Calculated properties

crystal & symmetry & case & method & indium-115 quadrupole coupling constant eQV_zz/h [MHz] & net spin within the atom's Voronoi cell [electrons] \\
\hline
bixbyite In2O3 & Ia-3 & Os on In's site, charge +3, spin 1, on the In site with 6 O at a mean 2.19 Å, about C2 symmetry, nucleus: In with 6 O at 2.10 to 2.34 Å, 3.41 Å from the atom with the most spin, mean of 2 alike & r2SCAN on HSE06 geometries & 178 & 0.010 \\